Computed values

Task: estimate the PBEsol result for Si at the Σ9 (221)[11̄0] symmetric tilt grain boundary in fcc Rh (solute coverage 1.15 atoms/nm²) (remark: the same calculation in r2SCAN missed its lab check).
Answer: min. E_seg, E(most stable segregation site) − E(most stable site in bulk Rh) -0.56 eV